First-principles data

r2SCAN gives Sn_Pb in tetragonal PbTiO₃ (P4mm, #99) a Bader charge of the Sn atom in charge state +2 of 2.54 e and a Bader charge of the Sn atom in charge state 0 of 1.47 e.
r2SCAN+rVV10 predicts that wurtzite GaN with Sc on 41.7% of the cation sites, with the dopants confined to every second basal plane (stress-free, Ga28Sc20N48 cell) has a density of 4.860 g cm⁻³, an effective frequency of polar phonons polarized perpendicular to c of 531 cm⁻¹ and an effective IR-active phonon frequency for E ∥ c of 479 cm⁻¹.